{"compound": "gaseous ZnMe(StBu)", "system": "name: (tert-butanethiolato)(methyl)zinc", "method": "binary-encounter-Bethe (BEB) theory on Hartree-Fock orbitals with an ωB97M-V threshold", "remark": "not checked against measurements", "total electron ionization cross section at 10 eV [Å²]": 0.395, "total electron ionization cross section at 12 eV [Å²]": 1.26, "total electron ionization cross section at 15 eV [Å²]": 3.21, "total electron ionization cross section at 20 eV [Å²]": 7.63, "total electron ionization cross section at 30 eV [Å²]": 13.9, "total electron ionization cross section at 50 eV [Å²]": 19.0}
{"compound": "gaseous AlMe2(dmp)", "system": "name: (3-dimethylaminopropyl)dimethylaluminium", "method": "binary-encounter-Bethe (BEB) theory on Hartree-Fock orbitals with an ωB97M-V threshold", "remark": "not checked against measurements", "total electron ionization cross section at 10 eV [Å²]": 0.339, "total electron ionization cross section at 12 eV [Å²]": 1.11, "total electron ionization cross section at 15 eV [Å²]": 3.25, "total electron ionization cross section at 20 eV [Å²]": 8.56, "total electron ionization cross section at 30 eV [Å²]": 16.4, "total electron ionization cross section at 50 eV [Å²]": 22.9}
{"compound": "gaseous Si(nPr)(OMe)", "system": "name: methoxo(propyl)silicon", "method": "binary-encounter-Bethe (BEB) theory on Hartree-Fock orbitals with an ωB97M-V threshold", "remark": "not checked against measurements", "total electron ionization cross section at 10 eV [Å²]": 0.539, "total electron ionization cross section at 12 eV [Å²]": 1.07, "total electron ionization cross section at 15 eV [Å²]": 2.48, "total electron ionization cross section at 20 eV [Å²]": 5.81, "total electron ionization cross section at 30 eV [Å²]": 10.8, "total electron ionization cross section at 50 eV [Å²]": 14.9}
{"compound": "gaseous Zn(OEt)2", "system": "name: diethoxozinc", "method": "binary-encounter-Bethe (BEB) theory on Hartree-Fock orbitals with an ωB97M-V threshold", "remark": "not checked against measurements", "total electron ionization cross section at 10 eV [Å²]": 0.0408, "total electron ionization cross section at 12 eV [Å²]": 0.346, "total electron ionization cross section at 15 eV [Å²]": 1.41, "total electron ionization cross section at 20 eV [Å²]": 4.44, "total electron ionization cross section at 30 eV [Å²]": 9.42, "total electron ionization cross section at 50 eV [Å²]": 14.1}
{"compound": "gaseous InHCl", "system": "name: chlorohydridoindium", "method": "binary-encounter-Bethe (BEB) theory on Hartree-Fock orbitals with an ωB97M-V threshold", "remark": "not checked against measurements", "total electron ionization cross section at 10 eV [Å²]": 0.218, "total electron ionization cross section at 12 eV [Å²]": 0.526, "total electron ionization cross section at 15 eV [Å²]": 1.76, "total electron ionization cross section at 20 eV [Å²]": 3.69, "total electron ionization cross section at 30 eV [Å²]": 5.86, "total electron ionization cross section at 50 eV [Å²]": 7.59}
{"compound": "gaseous GaMe2(nBu)", "system": "name: butyldimethylgallium", "method": "binary-encounter-Bethe (BEB) theory on Hartree-Fock orbitals with an ωB97M-V threshold", "remark": "not checked against measurements", "total electron ionization cross section at 10 eV [Å²]": 0.173, "total electron ionization cross section at 12 eV [Å²]": 0.720, "total electron ionization cross section at 15 eV [Å²]": 2.29, "total electron ionization cross section at 20 eV [Å²]": 6.76, "total electron ionization cross section at 30 eV [Å²]": 13.2, "total electron ionization cross section at 50 eV [Å²]": 18.6}
{"compound": "gaseous YOBr", "system": "name: bromooxoyttrium", "method": "binary-encounter-Bethe (BEB) theory on Hartree-Fock orbitals with an ωB97M-V threshold", "remark": "not checked against measurements; Hartree-Fock's electronic state may differ from DFT's", "total electron ionization cross section at 10 eV [Å²]": 0.109, "total electron ionization cross section at 12 eV [Å²]": 0.950, "total electron ionization cross section at 15 eV [Å²]": 2.88, "total electron ionization cross section at 20 eV [Å²]": 5.35, "total electron ionization cross section at 30 eV [Å²]": 8.10, "total electron ionization cross section at 50 eV [Å²]": 10.2}
{"compound": "gaseous NbCl4(SMe)", "system": "name: tetrachloro(methanethiolato)niobium", "method": "binary-encounter-Bethe (BEB) theory on Hartree-Fock orbitals with an ωB97M-V threshold", "remark": "not checked against measurements; Hartree-Fock's electronic state may differ from DFT's", "total electron ionization cross section at 10 eV [Å²]": 0.0497, "total electron ionization cross section at 12 eV [Å²]": 0.455, "total electron ionization cross section at 15 eV [Å²]": 2.46, "total electron ionization cross section at 20 eV [Å²]": 7.80, "total electron ionization cross section at 30 eV [Å²]": 14.9, "total electron ionization cross section at 50 eV [Å²]": 20.6}
{"compound": "gaseous MoSCl2", "system": "name: dichlorosulfidomolybdenum", "method": "binary-encounter-Bethe (BEB) theory on Hartree-Fock orbitals with an ωB97M-V threshold", "remark": "not checked against measurements; Hartree-Fock's electronic state may differ from DFT's", "total electron ionization cross section at 10 eV [Å²]": 0.0635, "total electron ionization cross section at 12 eV [Å²]": 0.283, "total electron ionization cross section at 15 eV [Å²]": 1.79, "total electron ionization cross section at 20 eV [Å²]": 5.27, "total electron ionization cross section at 30 eV [Å²]": 9.57, "total electron ionization cross section at 50 eV [Å²]": 12.9}
{"compound": "gaseous WO(OMe)", "system": "name: methoxooxotungsten", "method": "binary-encounter-Bethe (BEB) theory on Hartree-Fock orbitals with an ωB97M-V threshold", "remark": "not checked against measurements; Hartree-Fock's electronic state may differ from DFT's", "total electron ionization cross section at 10 eV [Å²]": 0.160, "total electron ionization cross section at 12 eV [Å²]": 0.511, "total electron ionization cross section at 15 eV [Å²]": 1.47, "total electron ionization cross section at 20 eV [Å²]": 3.52, "total electron ionization cross section at 30 eV [Å²]": 6.60, "total electron ionization cross section at 50 eV [Å²]": 9.26}
{"compound": "gaseous SrBr2", "system": "name: strontium dibromide", "method": "binary-encounter-Bethe (BEB) theory on Hartree-Fock orbitals with an ωB97M-V threshold", "remark": "not checked against measurements", "total electron ionization cross section at 10 eV [Å²]": 0.0798, "total electron ionization cross section at 12 eV [Å²]": 1.66, "total electron ionization cross section at 15 eV [Å²]": 4.51, "total electron ionization cross section at 20 eV [Å²]": 7.90, "total electron ionization cross section at 30 eV [Å²]": 11.2, "total electron ionization cross section at 50 eV [Å²]": 12.9}
{"compound": "gaseous Cu(NH2)", "system": "name: amidocopper", "method": "binary-encounter-Bethe (BEB) theory on Hartree-Fock orbitals with an ωB97M-V threshold", "remark": "not checked against measurements; Hartree-Fock's electronic state may differ from DFT's", "total electron ionization cross section at 10 eV [Å²]": 0.231, "total electron ionization cross section at 12 eV [Å²]": 0.583, "total electron ionization cross section at 15 eV [Å²]": 1.20, "total electron ionization cross section at 20 eV [Å²]": 2.35, "total electron ionization cross section at 30 eV [Å²]": 3.90, "total electron ionization cross section at 50 eV [Å²]": 5.41}